DFT results

A neutral Al vacancy (site 1 of 4) in Al4PAs3 (space group R3m) (32-atom cell) was studied in DFT-LDA (remark: doubtful), where its total magnetic moment per cell equals 0.153 μ_B and its maximum local spin moment equals 0.022 μ_B.
intermetallic Ru5Pt4 (space group I4/mmm, tetragonal) was studied in DFT (PBEsol), where its min. optical phonon freq. at Γ (imag. as negative) equals 117.5 cm-1.
A sheet of tin platinum sulfide (Sn3Pt2S10) (space group C2/m, monoclinic) (1 layer) was studied in HSE06+D3(BJ), where its electron affinity equals 4.43 eV.
The (100) surface of CaPdCuGa2 (space group I-4m2) (8.5 Å film) was studied in HISS, where its calculated band gap E_g equals 0.00 eV.